B-doped InGaZnO₄ (R3m, 25% of Zn sites substituted, 3.1×10²¹ cm⁻³), periodically doped crystal, Ga and Zn segregated by layer, neutral dopants in a Cs configuration, cell held at the pristine r2SCAN size and shape, no spin-orbit interaction / DFT-r2SCAN (remark: the same calculation in HSE06 missed its lab check; the host is distorted throughout the cell; another form is close in energy, and other methods may prefer it) / optical effective mass of the electrons: 0.689 m_e / unscreened plasma energy: 2.48 eV
ZnTe (F-43m) with Br on 6.25% of the Te sites (1.1×10²¹ cm⁻³), periodic array of neutral dopants, at the undoped r2SCAN+rVV10 lattice, no spin-orbit coupling / DFT-r2SCAN (remark: the same calculation in HSE06 missed its lab check; the band is ill-defined at some k-points; the mass is rough, as the band is strongly mixed; the sampled k-points may miss some valleys) / optical effective mass of the electrons: 0.315 m_e / unscreened plasma energy: 2.20 eV
γ-InSe:Cl (R3m) with 2% of Se replaced by Cl (3.4 × 10^20 cm^-3), bulk layered crystal, charge-neutral dopants in a periodic supercell, site adjacent to 3 In (upper half of its layer in z), lattice of the undoped host from r2SCAN+rVV10, spin-orbit omitted / LAK on r2SCAN+rVV10 geometries (remark: the same calculation in HSE06 missed its lab check; the sampled k-points may miss some valleys) / optical effective mass of the electrons: 0.344 m_e / unscreened plasma energy: 1.17 eV
AlAs (F-43m) with Si on 6.25% of the Al sites (1.4×10²¹ cm⁻³), periodic array of neutral dopants, at the undoped r2SCAN lattice, no spin-orbit coupling / DFT-r2SCAN (remark: the same calculation in HSE06 missed its lab check) / optical effective mass of the electrons: 0.501 m_e / unscreened plasma energy: 1.94 eV
wurtzite CdS (P6₃mc) with an In-for-Cd substitution of 6.25%, 1.2×10²¹ per cm³, neutral dopants in a periodic supercell, lattice constants fixed at the undoped r2SCAN+rVV10 values, without SOC / LAK on r2SCAN geometries (remark: the same calculation in HSE06 missed its lab check; the mass is rough, as the band is strongly mixed) / optical effective mass of the electrons: 0.541 m_e / unscreened plasma energy: 1.78 eV